[r2SCAN meta-GGA] Rh3 Sn1 Ta12 (space group Fm3̄): mass density = 15.49 g cm⁻³, average nearest-neighbor distance = 2.649 Å, cell length a = 10.37 Å, ⟨dNN⟩ (Sn site, 12-fold coordination) = 2.942 Å
[r2SCAN meta-GGA] Ge2 Li1 P3 (space group Cc): mass density = 3.359 g cm⁻³, average nearest-neighbor distance = 2.314 Å, cell length a = 6.640 Å, unit-cell parameter b = 11.73 Å, unit-cell parameter c = 6.555 Å, lattice parameter β (conventional cell) = 108.2 °